[PBEsol on HSE06 geometries] rutile tin dioxide (space group P42/mnm, No. 136), Y atom occupying a Sn lattice site, charge 0, spin 1/2, about Cs symmetry, nucleus: Sn with 6 O at 2.03 to 2.08 Å, 4.96 Å from the atom with the most spin, mean of 2 alike (remark: the isotropic part lacks core polarization): isotropic ¹¹⁹Sn hyperfine coupling a = 20.3 MHz, axial ¹¹⁹Sn hyperfine coupling b (A∥ = a + 2b) = -0.27 MHz
[r²SCAN on HSE06 geometries] β-Ga2O3 (space group C2/m), Mg on Ga's site next to Sn on Ga's site, charge +1, spin 1/2, on the Ga site with 6 O at a mean 2.00 Å and the Ga site with 6 O at a mean 2.00 Å, about C1 symmetry, nucleus: Sn with 6 O at 1.99 to 2.11 Å, part of the defect, 4.82 Å from the atom with the most spin (remark: the isotropic part lacks core polarization): isotropic ¹¹⁹Sn hyperfine coupling a = 4.15 MHz, axial ¹¹⁹Sn hyperfine coupling b (A∥ = a + 2b) = -0.18 MHz
[DD-PBE0 on HSE06 geometries] diamond (carbon), complex of Sn at a substitutional site and Mg at a substitutional site, charge +2, spin 1, about C3v symmetry, nucleus: Sn with 6 C at 2.01 to 2.29 Å and 1 Mg at 2.25 Å, part of the defect, 2.01 Å from the atom with the most spin (remark: probably depends on the cell's size; the isotropic part lacks core polarization): isotropic ¹¹⁹Sn hyperfine coupling a = 743 MHz, axial ¹¹⁹Sn hyperfine coupling b (A∥ = a + 2b) = 18.0 MHz
[r²SCAN on HSE06 geometries] m-hafnium oxide, complex of a Sn atom occupying a Hf lattice site and a Lu atom occupying a Hf lattice site, charge +1, spin 1, about C1 symmetry, nucleus: Sn with 6 O at 2.00 to 2.14 Å, part of the defect, 4.49 Å from the atom with the most spin (remark: the isotropic part lacks core polarization): isotropic ¹¹⁹Sn hyperfine coupling a = 49.3 MHz, axial ¹¹⁹Sn hyperfine coupling b (A∥ = a + 2b) = 2.43 MHz